Computed values

Calculations on Al₅InN₆ (No. 157) with B3LYP yield a calculated band gap of 4.89 eV.